DFT results

Calculations on Pd5ZnSe (P4/mmm) with r²SCAN+rVV10 yield a volume of 15.4 Å³/atom.